{"formula": "low-cristobalite SiO2(101) (single-silanol coverage: 4.9 nm⁻²)", "case": "band of the Si-O stretch of O bonded to Mg and Si (the lower in wavenumber of 2 such; one mode per cell) at the reacting site before the step Mg-O-H* + HfCl4 → Mg-O-HfCl3* + HCl (earlier: MgCp2 binds at O-H and loses Cp as CpH, then H2O replaces the grafted group's Cp with OH, releasing CpH), 1.6 nm² cell", "xc": "r²SCAN+rVV10", "remark": "not checked against measurements; other bonds also changed, which the equation doesn't show", "I_IR per cell (E ⊥ surface) [km/mol]": 100}
{"formula": "reaction of Rh(CH2CHCH2)3 with PH3 to form Rh(CH2CHCH2)2(PH2) and CH3CHCH2 in the gas phase", "xc": "PW6B95-D3(BJ)//ωB97X-D3(BJ)", "remark": "the same calculation in ωB97M-V missed its lab check on transition metals' reaction enthalpies", "298 K reaction enthalpy [kJ/mol]": -21.5}
{"formula": "gas-phase dissociative ionization e⁻ + RhCp(CO)(thf) → RhCp(CO)⁺ + THF + 2 e⁻", "case": "thf: tetrahydrofuran", "xc": "PBE0-D3(BJ)//ωB97X-D3(BJ)", "remark": "not checked against measurements", "reaction threshold energy from thermochemistry at 0 K [eV]": 7.72}
{"formula": "hydroxylated wurtzite ZnO(0001) surface with 5.6 OH per nm² in bridge sites", "case": "In atom (in C2H7InNO; bonded to O and N, and to 2 O of the surface) of the adsorbed product of the step O-In(NMe2)2* + H2O → O-In(NMe2)(OH)* + HNMe2 (earlier: In(NMe2)3 monomer binds at O-H and loses NMe2 as HNMe2), coverage 0.92 per nm²", "xc": "r²SCAN on r²SCAN+rVV10 geometries", "remark": "the slab has an unscreened polarization field; the product may have lower forms", "Bader charge on In in the ground state [e]": 1.76, "Bader atomic charge q(In) in the core-hole final state, hole charge counted [e]": 2.18, "extra electrons in the adsorbate's Bader volumes with the core hole relative to the ground state (overestimate of charge transfer)": 0.35}
{"formula": "Si(CH3)2(OC(CH3)(CHC(CH3)(O))) on Pt(111)", "xc": "rev-vdW-DF2", "remark": "this method missed its lab check", "formation energy ΔE_f with respect to gaseous CH4, H2O, SiH4 and H2 [eV]": 2.60}
{"formula": "non-crystalline In2O3", "case": "In atom (bonded to 6 O; 3.08 Å from the defect) at an O vacancy holding two H (charge 0; as two H on metals; the missing O was bonded to 4 In; nearest metals In at 2.0 Å, In at 2.2 Å, In at 2.3 Å, In at 2.4 Å and In at 3.3 Å)", "xc": "HSE06 on r²SCAN geometries", "remark": "such values missed their lab check, which had only other elements; a learned potential made the glass", "nuclear quadrupole interaction constant C_Q(¹¹⁵In) [MHz]": -132}
{"formula": "alpha-quartz GeO2", "sg": "P3121", "case": "N on O's site, net spin 1 μB at charge 0 and 0 μB at charge -1", "xc": "r²SCAN", "remark": "such values missed their lab check", "FWHM at 0 K of the luminescence from hole capture by a centre of charge -1 [eV]": 0.52}
{"formula": "monoclinic ZrO2", "case": "complex formed by a C-for-O substitution and a Ta-for-Zr substitution, charge 0, spin 1/2, on the O site with 4 Zr at a mean 2.21 Å, about C1 symmetry, nucleus: Ta with 6 O at 1.95 to 2.28 Å and 1 C at 2.04 Å, part of the defect, 2.04 Å from the atom with the most spin", "xc": "PBEsol on HSE06 geometries", "remark": "transition-metal guests' couplings missed their lab check; this charge is never the stable one; the PAW potential made test molecules' isotropic parts too large; the isotropic part lacks core polarization", "isotropic hyperfine coupling constant of ¹⁸¹Ta [MHz]": -56.8}
{"formula": "electron attachment to isolated PtF(pentane-2,4-dionato) followed by cleavage to the PtF⁻ anion and the neutral pentane-2,4-dionate radical", "case": "acac: acetylacetonato", "xc": "PBE0-D3(BJ)//ωB97X-D3(BJ)", "remark": "not checked against measurements", "reaction threshold energy from thermochemistry at 0 K [eV]": 1.60}
{"formula": "bond-breaking step CH3OH* → CH3* + OH* on Mo(110) with a pre-adsorbed (EtCp) layer of 2.3 nm⁻²", "case": "1.75 nm² cell", "xc": "r²SCAN+rVV10//rev-vdW-DF2", "remark": "not checked against measurements", "reaction energy at infinite separation of the adsorbed species [eV]": -2.25}
{"formula": "antipolar Pbca phase of ZrO2 with uncompensated oxygen vacancies at 1.56% of the oxygen sites", "case": "clamped to the polar phase's (111) plane at 0% biaxial strain, in its own lowest orientation, Zr32O63 cell", "xc": "r²SCAN", "remark": "not checked against measurements", "total energy relative to the ferroelectric orthorhombic (Pca2_1) film [meV per formula unit]": -10.7}
{"formula": "lithium- and phosphorus-codoped wurtzite GaN, with 4.17% and 4.17% of cation sites occupied, respectively", "case": "stress-free, one quasi-random Ga44Li2P2N48 cell, uniform polarization reversal through the layered hexagonal structure", "xc": "r²SCAN+rVV10", "remark": "not checked against measurements", "polarisation switching barrier [meV per formula unit]": 458.8, "ΔE between final and initial polarization states, E_final − E_initial, with dopants kept on their original sites [meV per formula unit]": 2.2, "spontaneous polarization P_s (half the switched charge along c) [μC/cm2]": 135.5}
{"formula": "β-Si3N4(0001) with NH2 and NH coverages of 6.0 and 6.0 nm⁻²", "case": "etch step (*N)ZrF3 + HCl(g) → *NH + ZrClF3(g) (HCl breaking the last Zr-N back bond; once the site has reacted with 2 HF; Zr in place of the reacting Si atom; the site also has a dative bond to *NH2), 1.50 nm² cell", "xc": "r²SCAN+rVV10", "theoretical initial thin-slab band gap including surface states [eV]": 3.89, "theoretical post-step slab gap (thin slab, incl. surface states, free of gaseous products) [eV]": 3.73}
{"formula": "ZrSi2 by thermal ALD from ZrBr4 (first pulse) and SiH4 (second pulse) on the Si-terminated ZrSi2(021) surface (axes c < a < b)", "case": "doses: 10 Pa for 2 s then 100 Pa for 10 s, with 5 s purges", "xc": "a mean-field microkinetic model on r²SCAN+rVV10//rev-vdW-DF2 (worse than guessing on published processes)", "remark": "this model missed its lab check; some by-products' volatility is assumed; no growth of ZrSi2; that may be false, as this functional puts deposition too far uphill", "net Si GPC at 200 °C [atoms/nm²]": 0.0051, "net Zr GPC at 200 °C [atoms/nm²]": 0.00, "net Si GPC at 300 °C [atoms/nm²]": 0.0066, "net Zr GPC at 300 °C [atoms/nm²]": 0.00, "net Si GPC at 400 °C [atoms/nm²]": 0.076, "net Zr GPC at 400 °C [atoms/nm²]": 0.038}
{"formula": "amorphous In-Ga-Zn-O (In:Ga:Zn = 2:1:1)", "case": "O atom (of a hydroxyl; neighbours Ga at 1.94 Å (which has 4 O), Zn at 2.19 Å (5 O), Zn at 2.31 Å (4 O); H at 0.973 Å; 0.97 Å from the defect) at interstitial H (charge +1; as a hydroxyl; nearest metals Zn at 2.4 Å, Ga at 2.5 Å, In at 2.7 Å, Zn at 2.8 Å and Ga at 3.1 Å), 1 eV broadening, energy scale calibrated to ZnO's measured peak", "xc": "r²SCAN with a full core hole", "remark": "such values missed their lab check; a learned potential made the glass", "E_onset (O K-edge, σ = 0.25 Mb) [eV]": 534.09, "center of mass of the O K-edge XAS spectrum between 528 and 548 eV [eV]": 539.08, "O K-edge XAS peak position (only peak) [eV]": 536.3}
{"formula": "a-In-Zn-O (cation ratio In:Zn = 5:1)", "case": "O atom (bonded to 4 In; 3.43 Å from the defect) at an O vacancy with one H 3.4 Å away (charge -1; as H on metal; the missing O was bonded to 3 In and 1 Zn; the metals nearest to the vacant site are In at 1.7 Å, In at 2.0 Å, In at 2.4 Å, In at 2.5 Å and Zn at 3.7 Å)", "xc": "LAK on r²SCAN geometries", "remark": "such values missed their lab check; a learned potential made the glass; the structure isn't a minimum in HSE06; it may ionize in a larger cell; metals trap two of the electrons, and in HSE06 such forms are almost never as stable as charge +1", "¹⁷O quadrupolar coupling constant C_Q [MHz]": 0.88}